Crystal  Symmetry  System  Theory  Remark  Result
VMo2CrO6  R3, no. 146  at 6 GPa  r²SCAN+rVV10  -  density of states within about 0.2 eV of the Fermi energy 0.420 states/eV per atom
Rh2In3  P-3m1, no. 164  -  SCAN  -  computed energy band gap 0.00 eV
K2PbF2Cl2  I4/mmm, no. 139  -  SevenNet-l3i5 (machine-learned potential)  -  mean atomic volume 27.8 Å^3/atom
GeSbSe3  R-3, no. 148  -  HSE06+D3(BJ)  -  computed energy band gap 0.37 eV
ordered Si0.4375Ge0.5625  P3m1, no. 156  +2.4% uniaxial strain along [0001]  evGW@r²SCAN  -  computed energy band gap 0.60 eV
VNb3CN3  P3m1, no. 156  -  DFT (PBEsol)  -  D_calc 7.759 g/cm3; average nearest-neighbor distance 2.168 Å; lattice parameter a 2.913 Å; unit cell dimension c 11.17 Å; average distance from the Nb site to its 6 nearest neighbors 2.208 Å
magnesium metasilicate  Ibam, no. 72  +3.38% shear strain between [001] and [010]  HSE06 hybrid DFT  -  lowest q = 0 optical phonon frequency ν_opt (minus sign if imaginary) 25.99 1/cm
CaCdAsH  P6_3mc, no. 186  -  GW (G0W0 from HSE06)  -  computed energy band gap 2.28 eV
Mg2ScNbO6  R3, no. 146  -  r2SCAN meta-GGA  -  m_h* (harmonic average over directions) 2.067 m_e
In2Se2S  Cm, no. 8  -  MACE-MPA-0+D3(BJ) (machine-learned potential)  -  arithmetic mean of the Voigt and Reuss shear moduli 12.98 GPa; Young's modulus (Voigt–Reuss–Hill average) 34.35 GPa; ν (Hill average) 0.324
As2SnSe5  P1, no. 1  -  optB88-vdW  -  conduction-band effective mass 0.53 m_e
Zr3C  Immm  on the lattice of Ti3C  HISS  -  computed energy band gap 0.00 eV
La2CoIrGe2  P-4m2, no. 115  -  HSE06 hybrid DFT  -  magnetization M 0.21 μB per atom
Sn2SeTe  Pmm2  -  WC  -  mean atomic volume 29.5 Å^3/atom
CsBiSTe  R3m, no. 160  -  r2SCAN meta-GGA  -  mean atomic volume 35.8 Å^3/atom
MoPt  Amm2, no. 38  -  OFR2  -  mean atomic volume 15.1 Å^3/atom
Sr2CaAu  P4mm  -  r²SCAN+rVV10  -  density of states within about 0.2 eV of the Fermi energy 0.803 states/eV per atom
rhombohedral ScCuO2  -  -2.4% uniaxial strain along [0001]  r2SCAN meta-GGA  without LO-TO splitting  highest-frequency Γ mode without LO–TO splitting 734 1/cm
HfZrTiMnAl3  P3m1, no. 156  -  LDA+SOC  doubtful: it includes the strain energy of another functional's geometry  alloy formation enthalpy from the P6mm parent compounds Hf2TiMnAl3 and Zr2TiMnAl3 0.530 meV atom⁻¹
Pd3In  Pmmn, no. 59  -  DFT (PBEsol)  -  bulk modulus 173 GPa
Cu2ZnSiS4  Pc  +1.2% biaxial strain in the (100) plane  DFT (PBEsol)  -  E_strain 2.144 meV atom⁻¹; average in-plane stress (tensile positive) 1.617 GPa
MgZnTe2  Pmc21  +2.4% biaxial strain in the (100) plane, other dimensions held  r²SCANh  -  computed energy band gap 2.46 eV
VAu  P4/nmm, no. 129  at 8 GPa  r2SCAN meta-GGA  -  density of states within about 0.2 eV of the Fermi energy 0.583 states/eV per atom; mean magnitude of the group velocity on the Fermi surface 3.755 10⁵ m/s; DOS spin polarization near E_F 25.83 %; maximum spin magnetic moment on a single atom 0.804 Bohr magnetons
LaNiGe  I4_1md, no. 109  -  r2SCAN meta-GGA  -  mean atomic volume 21.1 Å^3/atom
CrMoSi4C6  P3m1, no. 156  -  DFT (PBEsol)  without LO-TO splitting  highest-frequency Γ mode without LO–TO splitting 796 1/cm
Pb2CGe  P63mc  -  r2SCAN meta-GGA  -  formation enthalpy 0.98 eV/atom
BaCa2Se2S  Imm2  -  HSE06 hybrid DFT  -  computed energy band gap 2.98 eV
PtPdGeSi  Pmn21  -  r2SCAN meta-GGA  -  computed energy band gap 0.00 eV
HfTaWMo  Pm  on the lattice of TiTaWMo  r²SCAN+rVV10  -  computed energy band gap 0.00 eV
TlHfS2Cl  P2_1/m, no. 11  +1.5% uniaxial strain along [010]  PET-OMAD-S (machine-learned potential)  -  E_strain 1.356 meV atom⁻¹; axial stress under uniaxial loading (tensile positive) 1.109 GPa
ordered Ga0.5Al0.5BP2  Amm2, no. 38  -  rSCAN  doubtful  conduction-band effective mass 0.45 m_e
HfMo2Se5Te  Cm, no. 8  -  rVV10  -  mean atomic volume 23.9 Å^3/atom